Formula, Symmetry, Case, Theory, Remark, Substitution energy [eV]
NiAs-type CuSn, -, "substitutional Ga impurity at the Sn site (Ga_Sn), 1 in 16", r2SCAN+SOC, -, 0.00
KNaS, Pnma, "Se substituting for S, 1 in 8", r2SCAN+rVV10, -, 0.13
SnGaF5, C2/c, "Bi substituting for Sn, 1 in 4", r2SCAN meta-GGA, doubtful: it includes the strain energy of another functional's geometry, 1.19
Nb₃Ti₅CN₇, Cm, "substitutional Ta impurity at the Nb site (Ta_Nb) (site 2 of 2), 1 in 6", DFT (PBEsol), -, -0.01
Hf4GeC2P, P-6m2, "Si substituting for C, 1 in 8", HSE06 hybrid DFT, -, 2.62
D019 InTi₃, P6₃/mmc, "substitutional Sn impurity at the Ti site (Sn_Ti), 1 in 18", r2SCAN meta-GGA, -, 0.03
KSrNb2O6, Cmmm, "B substituting for O (site 2 of 2), 1 in 18", HSE06 hybrid DFT, -, 8.30
Ta₂HfN, P4/nmm, "substitutional Sn impurity at the Hf site (Sn_Hf), 1 in 8", DFT (PBEsol), -, 5.24
Hf3NbN4, R-3m, "Bi substituting for Nb, 1 in 4", rev-vdW-DF2, doubtful: it includes the strain energy of another functional's geometry, 6.71
Ni₃Mg₂O₈, C2/m, "substitutional Cl impurity at the O site (Cl_O) (next to 1 Mg and 2 Ni), 1 in 16", DFT (PBEsol), doubtful, 1.19
AlTa₃C₂ MAX phase, -, "substitutional Si impurity at the C site (Si_C), 1 in 16", DFT (PBEsol), -, 4.02
ScRh3C, Pm-3m, "Ti substituting for Sc, 1 in 8", r2SCAN meta-GGA, doubtful, 1.41
TlAu3O6, C2/m, "Mn substituting for Au (site 2 of 2), 1 in 9", rVV10, -, -3.52
TaW2MoS8, Cm, "P substituting for S (site 1 of 8), 1 in 32", r2SCAN meta-GGA, doubtful: it includes the strain energy of another functional's geometry, 1.85
indium orthovanadate-V, -, "substitutional Mn impurity at the vanadium site (Mn_V), 1 in 4", DFT (PBEsol), -, 3.62
Nb₂TiSb, P4₂/mmc, "substitutional In impurity at the Sb site (In_Sb), 1 in 8", r2SCAN meta-GGA, -, 1.19
Nb2TiSe6, -, "As substituting for Se (next to 1 Nb and 2 Ti) in a sheet, 1 in 18", r2SCAN+rVV10, doubtful, 1.32
TaZr₃Y₃N₈, R3̄m, "substitutional Pb impurity at the Zr site (Pb_Zr), 1 in 12", r2SCAN+rVV10+SOC, -, 7.12
ZnHf₄N₂S, P6̄m2, "substitutional Se impurity at the N site (Se_N), 1 in 8", DFT (PBEsol), -, 4.12
Zr2PdNiCu2In2, P-4m2, "Li substituting for Cu (site 2 of 2), 1 in 8", MACE-MPA-0 (machine-learned potential), -, -0.29
YZnIn2, P4/mmm, "Sc substituting for Y, 1 in 8", SG4, doubtful: it includes the strain energy of another functional's geometry, 0.29
CsPbCl2Br, Cmmm, "Au substituting for Pb, 1 in 6", HSE06 hybrid DFT, doubtful, 3.48
Al₅Pt, I4/mcm, "substitutional Au impurity at the Pt site (Au_Pt), 1 in 4", SCAN, doubtful: it includes the strain energy of another functional's geometry, 2.00
ordered CdSe₀.₆₂₅Te₀.₃₇₅, Pm, "substitutional Sb impurity at the Se site (Sb_Se) (site 1 of 5), 1 in 10", HSE06 hybrid DFT, -, 2.53
Rb₂TiBr₆ (rubidium hexabromotitanate(IV)), Fm3̄m, "substitutional In impurity at the Ti site (In_Ti), 1 in 4", DFT (PBEsol), -, 3.32
δ-Ni₂Al₃, -, "substitutional Sn impurity at the Al site (Sn_Al) (11-fold site), 1 in 18", r2SCAN meta-GGA, -, 0.76
V₂Hf₃Se₉Te, P3m1, "substitutional Bi impurity at the vanadium site (Bi_V) (next to 6 Se), 1 in 6", vdW-DF-cx, doubtful: it includes the strain energy of another functional's geometry, 1.28
Ag2Zn5Al, I4/mmm, "In substituting for Zn (next to 4 Ag, 2 Al and 6 Zn), 1 in 20", r2SCAN meta-GGA, -, 0.51
ZnNiPd₂, Fm3̄m, "substitutional Pt impurity at the Pd site (Pt_Pd), 1 in 16", PET-OMat-S (machine-learned potential), -, -0.06
delafossite copper aluminum dioxide, R3̄m, "substitutional Zr impurity at the Cu site (Zr_Cu), 1 in 16", MACE-MPA-0 (machine-learned potential), -, -1.00
rock salt indium(II) telluride, -, "substitutional Ru impurity at the In site (Ru_In), 1 in 16", HSE06 hybrid DFT, -, 0.30
HfSe3, P21/m, "Pt substituting for Se (site 1 of 3), 1 in 24", HSE06+D3(BJ), -, 1.25